DFT results

HSE gives trigonal silver nickel iridium fluoride (AgNiIrF₆) [P-31c] a calculated E_g of 3.9 eV.

r²SCAN+rVV10 gives triclinic K₂ScP₂S₇ [P-1] an elastic stiffness constant C24 of 0.1 GPa, an elastic stiffness constant C25 of -2.1 GPa, an elastic stiffness constant C26 of -0.9 GPa, an elastic stiffness constant C34 of 3.9 GPa, an elastic stiffness constant C35 of -0.4 GPa and an elastic stiffness constant C36 of 0.0 GPa.

r²SCAN+rVV10 gives hexagonal barium tantalum selenide (BaTaSe₃) [P6₃/mmc] an electronic density of states at the Fermi level N(E_F) of 0.25 per eV per atom.

r²SCAN gives orthorhombic intermetallic Ti₁₂In₃Bi [Pmmm] a magnetic moment on the bismuth atom of -0.04 μB.